Computed values

CaCo2O4 [Pnma]
functional: r²SCAN
cell volume per atom: 9.3 Å³ per atom

Sc4SeS3 [Cmmm]
functional: r²SCAN
cell volume per atom: 18.4 Å³ per atom